Calculated properties

When ScCo5P3 (Pnma) is calculated with r²SCAN, the shortest Co–P distance is 2.11 Å and the shortest Sc–P distance is 2.69 Å.